Computed values

orthorhombic Ag3Hf2B3 (#63) / DFT (r2SCAN) / volume: 13.4 Å³/atom
tetragonal Bi3AlInCu3 (#129) / r2SCAN+rVV10 / volume: 21.8 Å³/atom
tetragonal YbGeN2 (#122) / r2SCAN+rVV10 / volume: 13.0 Å³/atom
monoclinic Ag2Fe3HfAs4 (#14) / r2SCAN+rVV10 / volume: 15.7 Å³/atom
monoclinic NiZn3S5 (#4) / r2SCAN+rVV10 / volume: 18.2 Å³/atom
monoclinic CoBa4S5 (#11) / hybrid DFT (HSE06) / volume: 29.4 Å³/atom
monoclinic SnZrBi2S6 (#11) / r2SCAN+rVV10 / volume: 23.4 Å³/atom
tetragonal Ta2O4Se (#141), no spin / r2SCAN+rVV10 / volume: 14.1 Å³/atom